Compound, Symmetry, Case, experiment, Theory, Result
rock salt ZnSe, -, -, -, r²SCAN+D3(BJ), density of states within about 0.4 eV of the Fermi level 0.286 states/eV per atom
Mo, -, -, "shear modulus = 117 GPa (297 K), Young's modulus = 324 GPa (wire), C11 = 441 GPa (single crystal, 293 K), C12 = 176 GPa (bcc), C44 = 109 GPa (single crystal, 293 K)", PBEsol, density of states within about 0.4 eV of the Fermi level 0.666 states/eV per atom; shear modulus (Hill average) 128.9 GPa; Young's modulus (Hill average) 335.2 GPa; elastic constant C11 498.1 GPa; elastic constant C12 170.7 GPa; elastic constant C44 109.8 GPa
Y5C, R-3m, -, -, r²SCAN-L, density of states within about 0.4 eV of the Fermi level 1.244 states/eV per atom
MnCrB2, #119, periodic 1/1 multilayer, -, optB88-vdW, density of states within about 0.4 eV of the Fermi level 0.672 states/eV per atom; spin polarisation near the Fermi level 14.13 %; largest spin moment on one atom 1.544 μB
Nb3Si, #59, -, -, PBEsol, density of states within about 0.4 eV of the Fermi level 0.765 states/eV per atom
NbSiC2, Pmc21, -, -, MN15-L, density of states within about 0.4 eV of the Fermi level 0.357 states/eV per atom
TaNiPt, #38, periodic 1/1 multilayer, -, vdW-DF3-opt2, density of states within about 0.4 eV of the Fermi level 0.490 states/eV per atom
CuO, #131, -, -, MN15-L, density of states within about 0.4 eV of the Fermi level 0.544 states/eV per atom
AuAg, R-3m, -, -, WC, density of states within about 0.4 eV of the Fermi level 0.279 states/eV per atom
Sc2AsBi, #166, -, -, PBEsol, density of states within about 0.4 eV of the Fermi level 0.316 states/eV per atom
Pd3S, #63, -, -, LDA, density of states within about 0.4 eV of the Fermi level 0.568 states/eV per atom
Rh6CoNi, Pmma, 2 + 2 superlattice, -, r2SCAN, density of states within about 0.4 eV of the Fermi level 0.995 states/eV per atom; spin polarisation near the Fermi level -30.06 %; largest spin moment on one atom 2.278 μB
LuScMn2Ru2Ge4, #21, -, -, r2SCAN, density of states within about 0.4 eV of the Fermi level 0.398 states/eV per atom; spin polarisation near the Fermi level 6.27 %; largest spin moment on one atom 3.314 μB
Co6Al5Ge, Cmmm, -, -, PBEsol, density of states within about 0.4 eV of the Fermi level 0.548 states/eV per atom; spin polarisation near the Fermi level 20.52 %; largest spin moment on one atom 0.288 μB
MnFe2Si, #123, -, -, WC, density of states within about 0.4 eV of the Fermi level 0.899 states/eV per atom; spin polarisation near the Fermi level -24.70 %; largest spin moment on one atom 2.073 μB; magnetocrystalline anisotropy (positive for an easy axis) -0.088 meV/atom; magnetocrystalline anisotropy per volume (positive for an easy axis) -1.278 MJ/m³; orbital moment of the most magnetic element 0.024 μB
Mg2Ag3Hg, #164, -, -, OFR2, density of states within about 0.4 eV of the Fermi level 0.264 states/eV per atom